First-principles data

formula & case & method & remark & result \\
\hline
bare Ru(0001) slab & reaction HfCl4 → HfCl4* (between the inhibitors) at a full inhibitor layer of (dimethylamino)dimethyl(octyl)silane (bound by SiMe2(nOct)(NMe2) → SiC12H28N* + ½ H2; 1.9 per nm²), 1.57 nm² cell & r2SCAN+rVV10 & not checked against measurements; the inhibitors move aside, over an unknown barrier; the top may be a constrained point on the way into the layer & transition-state energy (relative to the separated reactants) -0.53 eV; activation barrier (from the adsorbed state) 0.05 eV \\
amorphous HfO2 surface with an OH density of 6.7 nm⁻² & reaction O-H* + Hf(NO3)4 → O-Hf(NO3)3* + HNO3 at a full inhibitor layer of butanethiol (bound by BuSH + OH* → C4H9S* + H2O; 3.3 per nm²), less one molecule per cell,, 1.19 nm² cell & optB88-vdW//r2SCAN+rVV10 & not checked against measurements; a higher saddle may lie on the way; an unconfirmed saddle; one patch of a glass that a learned potential made & transition-state energy (relative to the separated reactants) -1.39 eV; activation barrier (from the adsorbed state) 0.39 eV; shift of the transition-state energy by the inhibitor (inhibited less uninhibited surface, each at its best site) 0.13 eV \\
pristine TiN(100) & reaction [C7H8N]* + Ru(EtCp)2 → EtCp* + [C7H8N]Ru(EtCp) (Ru(EtCp)2 = bis(ethylcyclopentadienyl)ruthenium) at a full inhibitor layer of p-toluidine (bound by toluidine → C7H8N* + ½ H2; 5.6 per nm²), 1.78 nm² cell & optB88-vdW//r2SCAN+rVV10 & not checked against measurements; a surface atom is drawn up, over an unknown barrier; an inhibitor lifts off the surface, over an unknown barrier; from a constrained structure, not a true saddle; its electronic state is in doubt & transition-state energy (relative to the separated reactants) 7.80 eV; activation barrier (from the adsorbed state) 8.55 eV \\
bare Cu(111) slab & reaction HfCp(NMe2)3 → Hf(C5H5)(NMe2)2* + NMe2* (HfCp(NMe2)3 = (cyclopentadienyl)tris(dimethylamido)hafnium) at a full inhibitor layer of thiophene (bound by thiophene → C4H3S* + ½ H2; 4.7 per nm²), 1.48 nm² cell & rev-vdW-DF2//r2SCAN+rVV10 & not checked against measurements; from a constrained structure, not a true saddle; the inhibitors move aside, over an unknown barrier & transition-state energy (relative to the separated reactants) 3.11 eV; activation barrier (from the adsorbed state) 3.67 eV; shift of the transition-state energy by the inhibitor (inhibited less uninhibited surface, each at its best site) 3.31 eV \\